First-principles data

cyclo[C(CH2CH3)CH2CH2CH2CH2](ads) → cyclo[C(CH2CH3)CH2CH2CH2CH](ads) + H(ads) over Si-terminated CoSi2 (111)
functional: optB88-vdW//rev-vdW-DF2
remark: not checked against measurements
ΔE_rxn (species adsorbed separately): 0.31 eV

Al0.67Sc0.33N in the flat-layer P6_3/mmc-type hexagonal structure (planarity imposed), 8.33% of cation sites occupied by La, clamped to the wurtzite phase's (0001) plane at +3% biaxial strain, one quasi-random Al28Sc16La4N48 cell
functional: PBEsol
remark: not checked against measurements
relative energy with respect to the wurtzite film: 112.0 meV per formula unit

gaseous ZrF(NMe2)⁺, doublet, cation of: (dimethylamido)fluorozirconium
functional: ωB97X-D3(BJ)
zirconium–fluorine distance: 1.860 angstrom
zirconium–nitrogen distance: 1.921 angstrom
θ_F-Zr-N: 106 °

a-SiOC (9 at.% C, H-free, Si42C10O64 supercell), one Cl2 molecule
functional: r²SCAN on r²SCAN+rVV10 geometries
remark: not checked against measurements; the glass is a bond-switching model; for the intact gas, which may also react with the glass; may be too low, as a cell with no path isn't counted; in some cells the top is approximate, as no saddle converged
permeation energy barrier ΔE_perm (top of the easiest pathway through the glass, with the free gas as zero), median value for 4 cells: 1.25 eV
median E_a for diffusion (highest transition state on the easiest route through the glass vs. the most stable site, n = 4 cells): 1.48 eV

zincblende silicon carbide, Cr substituting for Si (CrSi), neutral, 2 unpaired electrons, 1e20 defects/cm³
functional: PBEsol (partly with r²SCAN force constants) + T-matrix and Boltzmann transport
remark: the same calculation in r2SCAN missed its lab check; leaves out scattering by the defect's spin or reorientation; may not be converged in the phonon mesh; from a small supercell, whose images affect the defect strongly
κ_L reduction at room temperature: 46 %
Δ(1/κ) at room temperature: 1.7 m K/kW

elementary step N2H4* + * → NH2NH* + H* on Ni(111)
functional: harmonic transition-state theory on optB88-vdW//rev-vdW-DF2
remark: the same calculation in rev-vdW-DF2 missed its lab check on barriers
200 °C forward rate constant, log10(k/s⁻¹): 5.5
300 °C forward rate constant, log10(k/s⁻¹): 6.9
400 °C forward rate constant, log10(k/s⁻¹): 7.9
log₁₀(k_−1/s⁻¹), reverse step, per site with θ = 1 for each reacting adsorbate, T = 300 °C: 2.3
common logarithm of the reaction probability per molecule striking the surface from the gas at 300 °C: -0.1

ZrO2 (polar orthorhombic, No. 29) doped with Y and Nb on 6.25% and 6.25% of the cation sites respectively, (001) film at -2% biaxial strain, one quasi-random Zr28Y2Nb2O64 cell, uniform polarization reversal with the polar and spacer layers swapping roles
functional: LDA
remark: not checked against measurements
energy barrier to polarisation reversal, ΔE_b: 32.4 meV per formula unit
energy offset of the reversed-polarization state from the starting state, without dopant migration: -1.3 meV per formula unit
P_sp (half the switching charge along c): 61.5 μC/cm²

fluorine-terminated bixbyite-type In2O3(111) with a F surface density of 3.4 nm⁻², reaction In* + 3 F* + 2 HCl(g) → In vacancy + InFCl2(g) + 2 HF(g) at a top In atom (originally bonded to 3 O and 3 F), 1.78 nm² cell
functional: HSE06-D3(BJ)//r²SCAN+rVV10
remark: r2SCAN+rVV10 missed its lab check on which materials etch
overall reaction energy, normalised to the number of atoms removed: 4.75 eV

TiN(111) capped by 1 ML O in the next-layer N positions, with one in three O bearing H, acetylacetone (enol) adsorbed, 0.93 nm² cell
functional: r²SCAN+rVV10
remark: not checked against measurements
molecular adsorption energy (negative if bound): -1.06 eV

gaseous SiH2(PH3), name: dihydrido(phosphine)silicon
functional: ωB97M-V//ωB97X-D3(BJ)
ΔE for cation relaxation from the neutral equilibrium structure: -0.64 eV

free-standing rutile (P42/mnm) TiO2(101) slab with 3 cation layers, bare
functional: r²SCAN+rVV10
remark: this method missed its lab check
surface relaxation of the metal-layer spacing d_1,2 compared with the bulk crystal (first layer outermost, mean of both surfaces): -3.2 %

diamond cubic Si in Fd-3m, N on Si's site next to Pt on Si's site, charge 0, spin 1/2, about C1 symmetry, nucleus: N with 3 Si at 1.88 Å and 1 Pt at 2.48 Å, part of the defect, 2.48 Å from the atom with the most spin
functional: r²SCAN on HSE06 geometries
remark: this charge is never the stable one
¹⁴N NQCC: -2.11 MHz
Voronoi atomic spin population ρ: 0.018 electrons

surface reaction SiH3Cl_ads → SiH3_ads + Cl_ads on CoSi(100), Co/Si termination
functional: rev-vdW-DF2
remark: this method missed its lab check; it probably has a faster way to split
forward activation barrier from the adsorbed reactant: 0.40 eV
E_TS − E(gas-phase reactant): -1.17 eV

the reaction CHCCHCC* → CCHCC* + CH* on Ru(0001)
functional: rev-vdW-DF2
breaking C–C bond length in the transition state: 2.03 angstrom
imaginary frequency of the transition state (magnitude, rigid slab): 432 1/cm
net Bader charge on the adsorbate in the activated complex: -1.36 e
E_ZPE(TS) − E_ZPE(IS): -0.09 eV

dissociative electron attachment to gas-phase Fe(NO) giving Fe⁻ + NO
functional: ωB97M-V//ωB97X-D3(BJ)
remark: not checked against measurements; a ground state's spin is unsure; spin-contaminated
thermochemical threshold at 0 K: 0.68 eV

an O vacancy near the interface of amorphous Al2O3 on amorphous SiO2, 4.4 Å into the amorphous Al2O3 from interface 1, at a site bonded to 3 Al
functional: HSE06
remark: one site in one model; a metastable level; the glass itself may hold the carrier; this method missed its lab check; includes rebonding
ε_vert(-2→-1) − E_VBM(a-Al2O3): 3.29 eV
E(q = -1, geometry of q = -2) − E(q = -1, relaxed geometry): 1.92 eV
mass-weighted structural difference between the equilibrium geometries in charge states -1 and -2: 14.9 amu^½ Å